Simulation summary

When rhombohedral GaIn4AsSb4 (space group R3m, no. 160) (at a pressure of 1.5 GPa) is calculated with v2-sregTM, the calculated energy band gap is 0.00 eV.
When γ-FeSi2 ((111) plane strained biaxially by +1%, remaining dimensions unchanged) is calculated with r2SCAN (remark: without LO-TO splitting), the highest optical phonon frequency at Γ is 312 cm⁻¹.
We ran HSE06 on VCrPt4 (space group Pmmm) (-1.5% uniaxial strain along [010]) and found that its N(E) within ~0.2 eV of EF is 0.542 states/eV per atom and its spin polarization P close to the Fermi level is 21.06 %.
When K2S (space group Fm-3m) (+2% uniaxial strain along [111]) is calculated with PBEsol (remark: without LO-TO splitting), the highest optical phonon frequency at Γ is 167 cm⁻¹.
When rhombohedral RhW4 (space group R-3m, no. 166) (constrained to the Nb4Rh lattice) is calculated with HSE12s, the N(E) within ~0.2 eV of EF is 1.055 states/eV per atom.
When tetragonal Ir2TaNb5 (space group P-4m2, no. 115) is calculated with PBEsol, the calculated energy band gap is 0.00 eV.
We ran HSE06 on MnHfBr6 (space group R-3) (remark: doubtful) and found that its orientationally averaged effective hole mass (harmonic average) is 1.002 m0.
When tetragonal CuNa4KO2Se (space group P4/mmm, no. 123) (uniaxial ε_[001] = +3%, ε⊥ = 0) is calculated with LDA, the strain energy is 5.440 meV atom⁻¹ and the axial stress under uniaxial loading (tensile positive) is 2.731 GPa.